Calculated properties

Compound	System	Method	Remark	Result
Re(0001) (clean surface)	ordered monolayer of the carboxylic acid C7H6O2 (R-COOH → RCOO* + ½ H2, R = phenyl), molecules packed at 3.81 per nm², 2 to a cell	BEEF-vdW on rev-vdW-DF2 geometries	this kind of calculation missed its lab check; such changes were mostly too negative; a ring has leant over, and binds through its carbons	work-function modification Δϕ due to the coating -1.37 eV
Nb(110) (clean surface)	ordered monolayer of the phosphonic acid C6H7O3P (R-PO(OH)2 → RPO3H* + ½ H2, R = phenyl), molecules packed at 4.34 per nm², 2 to a cell	rev-vdW-DF2	this kind of calculation missed its lab check; such changes were mostly too negative	work-function modification Δϕ due to the coating -2.47 eV
bare Al(111)	ordered monolayer of the alcohol C8H18O (R-OH → RO* + ½ H2, R = octyl), 4.15 molecules per nm², 2 per cell	BEEF-vdW on rev-vdW-DF2 geometries	this kind of calculation missed its lab check; such changes were mostly too negative; a thicker slab binds a little more weakly	work-function modification Δϕ due to the coating -1.46 eV
Ag(111) (clean surface)	ordered monolayer of the amine C8H19N (R-NH2 → RNH2*, R = octyl), molecules packed at 4.63 per nm², 1 to a cell	BEEF-vdW on rev-vdW-DF2 geometries	this kind of calculation missed its lab check; such changes were mostly too negative	work-function modification Δϕ due to the coating -2.34 eV
bare AlN(10-10)	ordered monolayer of the phosphonic acid C2H7O3P (R-PO(OH)2 → RPO3H* + H*, R = ethyl, H* on a surface anion), 3.24 molecules per nm², 1 per cell	BEEF-vdW on rev-vdW-DF2 geometries	this kind of calculation missed its lab check; such changes were mostly too negative; protons moved, so the layer isn't quite the equation's product	work function shift relative to the uncoated surface, from the vacuum potential step in the absence of band bending 0.89 eV
Au(111) (clean surface)	ordered monolayer of the sulfonic acid C6H6O3S (R-SO3H → RSO3* + ½ H2, R = phenyl), molecules packed at 3.92 per nm², 2 to a cell	rev-vdW-DF2	this kind of calculation missed its lab check; such changes were mostly too negative; without the herringbone reconstruction	work-function modification Δϕ due to the coating -1.54 eV
Rh(111) (clean surface)	ordered monolayer of the phosphonic acid C18H39O3P (R-PO(OH)2 → RPO3H* + ½ H2, R = octadecyl), molecules packed at 3.22 per nm², 1 to a cell	optB88-vdW on rev-vdW-DF2 geometries	this kind of calculation missed its lab check; such changes were mostly too negative; noisy by about 0.05 eV	work-function modification Δϕ due to the coating -1.62 eV
bare β-Ga2O3(010)	ordered monolayer of the alcohol C12H26O (R-OH → RO* + H*, R = dodecyl, H* on a surface anion), molecules packed at 1.46 per nm², 1 to a cell	rev-vdW-DF2	this kind of calculation missed its lab check; such changes were mostly too negative; includes a rearrangement of the surface	work function shift relative to the uncoated surface, from the vacuum potential step in the absence of band bending -0.14 eV